First-principles data

rev-vdW-DF2 gives an ordered monolayer of the carboxylic acid C12H25NO2 (R-COOH → RCOO* + H*, R = 11-aminoundecyl, H* on a surface anion) on pristine (110) surface of rutile TiO2 (molecular coverage 3.49 nm⁻², 2 per periodic cell) (remark: this kind of calculation missed its lab check; sensitive to the slab's thickness; such tilts were far too large; protons moved, so the layer isn't quite the equation's product) a mean tilt angle θ of the tails relative to the surface normal of 52.5 deg.
hybrid DFT (HSE06) predicts that Ga(Al)-Zn(Al) in wurtzite aluminium nitride (charge +1, spin 1, about Cs symmetry, nucleus: Al with 4 N at 1.87 to 1.91 Å, 1.91 Å from the atom with the most spin) (remark: the isotropic part lacks core polarization) has a ²⁷Al isotropic hyperfine coupling constant of -11.4 MHz and a b(²⁷Al) = (A∥ − A_iso)/2 of 0.61 MHz.
ωB97M-V/SMD//B3LYP-D4 gives the breaking of the Si-O bond of Si(OH)3-OH by acid hydrolysis with H3O⁺ as the aqueous etchant (associative pathway, 4 additional explicit waters, etchant concentration 1 mol/L) (remark: this method missed its lab check; probably too high, as the hydronium must stay beside the bond) a relative electronic energy of the pre-reactive complex (separated reactants set to zero) of -43.5 kJ mol⁻¹, an electronic energy of the first transition state (Si–O bond formation with hydrogen transfer) with respect to the isolated reactants of 4.9 kJ mol⁻¹, a ΔEel(separated reactants → intermediate adduct) of -7.3 kJ mol⁻¹, an electronic energy of transition state 2, where the silicon–oxygen bond breaks and 2 hydrogen transfers occur, relative to infinitely separated reactants of 1.4 kJ mol⁻¹ and an electronic energy of the exit-channel complex relative to the separated-reactant asymptote of -42.7 kJ mol⁻¹.
ωB97X-D3(BJ) predicts that an intermediate in the gas-phase formation of GaH2(CH3) and AlH2(CH3) from GaH(CH3)2 and AlH3 via ligand exchange (total spin 0, having both the existing and the new bonds) has a ΔS with respect to the free reactants at 298 K and 1 bar of -152.8 J/(mol K), an internuclear distance R(Ga–Al) of the additional bond between the two reactant fragments of 2.56 Å, a Mayer bond order for the additional inter-reactant Ga-Al bond of 0.30 and a Hirshfeld fragment charge (first reactant) of 0.08 e.